amorphous In-Ga-Zn oxide (In:Ga:Zn = 2:1:1), Ga atom (bonded to 4 O; 2.68 Å from the defect) at an O vacancy holding one H (charge -1; as H on metal; the missing O was bonded to 1 In and 2 Ga; nearest metals Ga at 1.8 Å, In at 2.1 Å, Ga at 2.7 Å, In at 3.2 Å and Zn at 3.3 Å) / LAK on r²SCAN geometries (remark: such values missed their lab check; a learned potential made the glass; it may ionize in a larger cell; metals trap two of the electrons, and in HSE06 such forms are almost never as stable as charge +1; includes a lasting rearrangement of the glass) / C_Q (e²qQ/h) of ⁷¹Ga: 23.9 MHz
amorphous InGaZnO4 with 6.9 OH per nm², reaction O-AlMe(OiPr)* + H2O → O-Al(OH)(OiPr)* + CH4 (co-reactant's ligand exchange; following O-H* + AlMe2(OiPr) → O-AlMe(OiPr)* + CH4; the grafted Al is bonded to two O of the surface), 1.16 nm² cell / transition-state theory on HSE06-D3(BJ)//r²SCAN+rVV10 (remark: r2SCAN+rVV10 missed its lab check on barriers; one patch of a glass that a learned potential made) / log10[k(300 °C)/s⁻¹], starting from the adsorbed state: 1.4 / log10[k(400 °C)/s⁻¹], starting from the adsorbed state: 3.1